Computed values

Calculations on orthorhombic Rb4AuBr3 (Cmmm) (with the lattice vectors of Cs4AuBr3) with HSE06 yield a nearest-neighbor distance averaged over all atoms of 3.668 Å and a Rb-site bond length averaged over the 6 nearest neighbours of 3.689 Å.

With r²SCAN, we obtain for Pb2Be4S3Se3 (P3m1) (on the lattice of Hg2Be4S3Se3) a nearest-neighbor distance averaged over all atoms of 2.176 Å and a Pb-site bond length averaged over the 4 nearest neighbours of 2.705 Å.

Calculations on rhombohedral SnSiO3 (R-3) (with the lattice vectors of ZnSiO3) with r²SCAN (remark: doubtful: a control may not isolate what it is meant to, or may not be quite as described) yield a nearest-neighbor distance averaged over all atoms of 1.845 Å and a Sn-site bond length averaged over the 3 nearest neighbours of 2.304 Å.

With r²SCAN+D3(BJ), we obtain for trigonal TiPtS3Te (P3m1) (with the lattice vectors of ZrPtS3Te) a nearest-neighbor distance averaged over all atoms of 2.505 Å and a Ti-site bond length averaged over the 6 nearest neighbours of 2.499 Å.

Calculations on tetragonal Sc2MgSi2 (P4/mbm) (with the lattice vectors of Sc2AlSi2) with r²SCAN yield a nearest-neighbor distance averaged over all atoms of 2.534 Å and a Mg-site bond length averaged over the 4 nearest neighbours of 2.608 Å.

Calculations on tetragonal MnZnSn (P4/nmm) (with the lattice vectors of MnZnGe) with r²SCAN yield a nearest-neighbor distance averaged over all atoms of 2.542 Å and a Sn-site bond length averaged over the 9 nearest neighbours of 2.736 Å.

Calculations on chalcopyrite Ga0.5Al0.5N (under biaxial strain of -2.25% in the (001) plane, other dimensions fixed) with r²SCAN yield a nearest-neighbor distance averaged over all atoms of 1.876 Å, a shortest center-to-vertex distance in the N coordination polyhedron of 1.859 Å and a longest N bond length in the first coordination shell of 1.926 Å.

Calculations on tetragonal Sc2VZn (P4/mmm) (with the lattice vectors of Sc2NbZn) with r²SCAN yield a nearest-neighbor distance averaged over all atoms of 2.979 Å and a V-site bond length averaged over the 12 nearest neighbours of 3.027 Å.

Calculations on Y5RuAl4 (P4/mmm) (on the lattice of Sc5RuAl4) with r²SCAN yield a nearest-neighbor distance averaged over all atoms of 2.879 Å and a d_avg (Y site to first-shell neighbours) of 2.986 Å.

With r²SCAN, we obtain for gamma-titanium monoaluminide (under +1.2% shear between [001] and [110]) a nearest-neighbor distance averaged over all atoms of 2.815 Å, a shortest center-to-vertex distance in the Ti coordination polyhedron of 2.815 Å and a longest Ti bond length in the first coordination shell of 2.858 Å.

Calculations on SrPbTe2 (R-3m) (on the lattice of SrCaTe2) with r²SCAN yield a nearest-neighbor distance averaged over all atoms of 3.265 Å and a Pb-site bond length averaged over the 6 nearest neighbours of 3.254 Å.

With PBEsol, we obtain for hexagonal Ag2CoSn (P6_3/mmc) (with the lattice vectors of Mg2CoSn) a nearest-neighbor distance averaged over all atoms of 2.668 Å and an Ag-site bond length averaged over the 11 nearest neighbours of 2.905 Å.

With r²SCAN, we obtain for AlB2N3 (Imm2) (+2% biaxial strain in the (010) plane, other dimensions held) a nearest-neighbor distance averaged over all atoms of 1.626 Å, a shortest center-to-vertex distance in the N coordination polyhedron of 1.577 Å and a longest N bond length in the first coordination shell of 1.675 Å.

Calculations on In3AlAs2Bi2 (Fmm2) (on the lattice of In3AlAs2Sb2) with r²SCAN yield a nearest-neighbor distance averaged over all atoms of 2.594 Å and a Bi-site bond length averaged over the 4 nearest neighbours of 2.790 Å.

With PBEsol, we obtain for monoclinic CaAs2O6 (C2/m) (remark: doubtful) a nearest-neighbor distance averaged over all atoms of 1.748 Å, an a of 10.91 Å, a unit-cell parameter c of 6.494 Å and a ∠(a, c) of the conventional cell of 103.0 deg.

With r²SCAN, we obtain for trigonal CsPbTlCl6 (P312) (under biaxial strain of +2% in the (11-20) plane, other dimensions fixed) a nearest-neighbor distance averaged over all atoms of 2.761 Å, a shortest center-to-vertex distance in the Pb coordination polyhedron of 2.906 Å and a longest Pb bond length in the first coordination shell of 2.930 Å.

Calculations on BeCd3O4 (I-42m) (on the lattice of BeZn3O4) with r²SCAN yield a nearest-neighbor distance averaged over all atoms of 1.712 Å and a Cd-site bond length averaged over the 4 nearest neighbours of 2.038 Å.

Calculations on Li2PbGeS4 (I-42m) (+2.4% uniaxial strain along [001], other dimensions held) with r²SCAN yield a nearest-neighbor distance averaged over all atoms of 2.390 Å, a shortest center-to-vertex distance in the Pb coordination polyhedron of 3.075 Å and a longest Pb bond length in the first coordination shell of 3.297 Å.

Calculations on RbSr2Ca3 (P4/mmm) (on the lattice of BaSr2Ca3) with PBEsol yield a nearest-neighbor distance averaged over all atoms of 3.894 Å and a Rb-site bond length averaged over the 14 nearest neighbours of 4.325 Å.

With r²SCAN, we obtain for CuO (P42/mmc) (on the lattice of AgO) a nearest-neighbor distance averaged over all atoms of 2.131 Å and a Cu-site bond length averaged over the 4 nearest neighbours of 2.131 Å.

Calculations on Hg4SSeTe2 (P-42m) (on the lattice of Cd4SSeTe2) with r²SCAN yield a nearest-neighbor distance averaged over all atoms of 2.660 Å and a Hg-site bond length averaged over the 4 nearest neighbours of 2.723 Å.

With HSE06, we obtain for tetragonal Ga4BAs5 (I-4m2) (+2% strain along the [100] axis, no transverse cell relaxation) a nearest-neighbor distance averaged over all atoms of 2.378 Å, a shortest center-to-vertex distance in the B coordination polyhedron of 2.233 Å and a longest B bond length in the first coordination shell of 2.265 Å.

With r²SCAN, we obtain for rhombohedral In2Ga3P3Bi2 (R3m) (with the lattice vectors of In2Ga3As3Bi2) a nearest-neighbor distance averaged over all atoms of 2.557 Å and a P-site bond length averaged over the 4 nearest neighbours of 2.561 Å.

With r²SCAN, we obtain for tetragonal GeTiN2O (I4mm) (with the lattice vectors of HfTiN2O) a nearest-neighbor distance averaged over all atoms of 1.928 Å and a Ge-site bond length averaged over the 5 nearest neighbours of 2.022 Å.